Simulation summary

According to r2SCAN, a Zn atom (with a share of the trapped electrons; neighbours O at 1.91, 2.00 and 2.36 Å; nearest metal Zn at 2.50 Å; 1.67 Å from the defect) at an O vacancy holding one H (charge -1; as H on metal; the missing O was bonded to 1 In, 1 Ga and 2 Zn; nearest metals Zn at 1.7 Å, Zn at 1.8 Å, Ga at 1.8 Å, In at 2.6 Å and Zn at 3.3 Å) in amorphous InGaZnO4 (cooled at 270 K/ps) (remark: not checked against measurements; a learned potential made the glass; it may ionize in a larger cell; metals trap two of the electrons, and in HSE06 such forms are almost never as stable as charge +1; without the cell's charged background, about 0.2 eV higher per unit of positive charge; with the core hole its sign may differ) has an initial-state Zn 1s binding-energy shift (relative to its element's mean in the defect-free film) of 0.59 eV and an initial-state Zn 1s binding-energy shift (relative to the same atom without the defect) of 0.38 eV.